DFT results

Cd2 Cl7 K3 (I4/mmm, #139), (100)-plane biaxial strain: -2.25%, cell clamped out of plane
functional: PBE
m_e*: 0.44 m_e